Computed values

clean ruthenium (0001) surface, reaction EtSH → C2H5S* + H* (EtSH = ethanethiol), 1.01 nm² cell by optB88-vdW//r²SCAN+rVV10 (remark: not checked against measurements) => reaction energy to the adsorbed products, relative to the separated reactants -2.86 eV
the aqueous cleavage of the Si-Si bond of Si(OSiH3)(SiH3)2-SiH3 (a cluster model of silicon under its native oxide) by F⁻, 3 further explicit waters, etchant at 1 mol/L, associative path by LC-ωPBE-D3(BJ)/SMD//B3LYP-D4 (remark: this method missed its lab check; the change with temperature is unreliable) => per-bond log10 TST rate (rate in s⁻¹) for 1 M etchant at T = 80 °C -4.8
free-standing fluorite (Fm-3m) CeO2(100) slab with 2 cation layers, bare by r²SCAN+rVV10 (remark: not checked against measurements; it may have no barrier to the lower form; only metastable) => cation interlayer distance d_1,2, counted from the higher-vacuum-level face 2.682 Å
RuF5 adsorption on Ru/Si-terminated CsCl-type RuSi(110) by detailed balance with unit sticking on rev-vdW-DF2 (remark: this method missed its lab check on binding energies; some starts fell apart, so it may be short-lived) => log10 k_des(200 °C) in s⁻¹ -27.5, log10 k_des(300 °C) in s⁻¹ -19.9, log10 k_des(400 °C) in s⁻¹ -14.7
CoSi2, open step along [11-2] on the (111) surface, fluorite structure, unreconstructed, terrace ending in a whole Si-Co-Si layer, one layer high, from the vicinal (153) surface with terraces 5.6 Å wide, second lowest-energy edge termination in PBEsol at midway chemical potentials, whose least coordinated atom is Si with 5 neighbours, stoichiometric by r²SCAN+rVV10 on rescaled PBEsol geometries (remark: such dipoles came out smaller than the few measured ones) => step-induced dipole moment μ per edge repeat (μ > 0 lowers the work function) 0.254 D
polar orthorhombic (Pca21) HfO2 with Yb on 6.25% of the cation sites and compensating vacancies on 1.56% of the O sites, stress-free, one quasi-random Hf30Yb2O63 cell, uniform polarization reversal with oxygen crossing the cation planes, through Pbcm by LDA (remark: not checked against measurements) => barrier height for polarization switching 165.1 meV per formula unit, energy difference between the reversed and initial states at fixed dopant positions 2.4 meV per formula unit, P_s along c (ΔP/2) 66.9 μC cm⁻²
3C-SiC, tantalum substitutional on carbon (Ta_C), charge +1, Ta relaxed off the site by HSE06 (remark: from a small supercell, whose images affect the defect strongly) => on-site spring constant k_min of tantalum in the most compliant direction 16.3 eV/Å², on-site force constant of Ta along the intermediate principal axis 37.9 eV/Å², on-site spring constant k_max of tantalum in the direction of greatest stiffness 37.9 eV/Å²
Σ9 (221)[1-10] symmetric tilt grain boundary in CsCl-type RuAl doped with interstitial nitrogen, 1.25 solute atoms per nm² by PBEsol + Landauer transport (remark: the same calculation in r2SCAN missed its lab check on pure metals' clean boundaries; may not be converged) => solute contribution to the specific grain boundary resistance 0.134 fΩ m², specific resistance (resistance × area) 0.953 fΩ m², mean electron reflectance 56.8 %, Landauer G/A 0.5955 ×10¹⁵ S/m²
asymmetric 46.8° grain boundary (1 -12 8)/(14 -3 2) (Σ19) in bcc Mo by PBEsol (remark: not checked against measurements) => specific grain boundary energy 2.24 J/m²
the transition state of the gas-phase ligand exchange TiBr4 + BCl3 → TiBr3Cl + BBrCl2, singlet path, step 2 of 2 by ωB97X-D3(BJ) => imaginary frequency magnitude 158 1/cm, net Hirshfeld charge on the first reactant moiety 0.09 e
AuAl2 intermetallic (space group No. 225), Cl at a vacancy trap on the Al sublattice, Cl next to 4 Au and 6 Al by r2SCAN => q_Bader(Cl) -0.55 e, Bader atomic volume of chlorine 20.9 Å3
a 3-layer stack of MoSi2N4 in AbBcBbA CaAbAaC AbBcBbA stacking, sites lettered from the bottom, anions in capitals by LDA (remark: not checked against measurements) => site-averaged electrostatic potential difference φ_2 − φ_1 (layers indexed bottom to top) -128.6 mV, site-averaged electrostatic potential difference φ_3 − φ_2 (layers indexed bottom to top) 128.6 mV